Computed values

At the SevenNet-0 (machine-learned potential) level, Au3Cu5In8 [#164] shows a Voigt–Reuss–Hill shear modulus of 14.62 GPa, an isotropic Young's modulus in the Voigt–Reuss–Hill (VRH) scheme of 40.94 GPa, a second-order elastic constant C11 of 78.81 GPa, a second-order elastic constant C12 of 61.60 GPa, a second-order elastic constant C13 of 56.39 GPa and a second-order elastic constant C33 of 115.4 GPa.